Within DFT (PBE), the (112̄0) face of trigonal MoGeC₂ (space group P3m1) (film thickness 6.4 Å) is found to have a vacuum work function of 4.67 eV. tetragonal WCoSi₄ (space group P4/mmm) was studied in DFT (PBEsol), where its DOS within ~0.4 eV of EF equals 0.289 states/eV per atom. Within PBEsol+D3, a sheet of Bi5SbTe3Se6 (remark: doubtful) is found to have an electron affinity (EA) of 4.86 eV. Within DFT (PBE), CoNi2Si4Ge2 (space group Imm2) is found to have a mean Ge–neighbor distance (4 nearest neighbors) of 2.403 Å. Within DFT-LDA, the (11-20) surface of B2NP (space group R3m) (13.0 Å film) is found to have a vacuum work function of 4.85 eV. Within DFT (PBE), the (112̄0) face of trigonal MgZnO₂ (space group P3m1) (film thickness 4.9 Å) is found to have an electron affinity (EA) of 2.98 eV. Within DFT (PBEsol), orthorhombic Ru₂NiAl₃ (space group Cmmm) is found to have a calculated energy gap of 0.00 eV. Within r2SCAN+D3(BJ), Bi4Sb4TeSe11 (space group Pm) is found to have a calculated energy gap of 0.19 eV. Within LAK, orthorhombic Co₂Ni₄P₃ (space group Amm2) (remark: doubtful: it includes the strain energy of another functional's geometry) is found to have an enthalpy of formation of -0.35 eV per atom. Within r2SCAN+D4, the (110) face of stishovite (SiO₂) (space group P4₂/mnm) (film thickness 14.8 Å) (remark: doubtful: it includes the strain energy of another functional's geometry) is found to have a surface energy of 1.69 J m⁻². Measurements on SiO2 (amorphous) find a mean surface energy of 0.259 J/m² (296 K, surface enthalpy, dried precipitated silica gel, heat of solution calorimetry). orthorhombic WMoSSe₃ (space group Pmn2₁) was studied in HSE06@PBE, where its calculated Eg^dir equals 1.602 eV. The (112̄0) face of alpha-GeTe (space group R3m) (film thickness 12.5 Å) was studied in SevenNet-l3i5 (machine-learned potential), where its surface energy equals 0.32 J m⁻².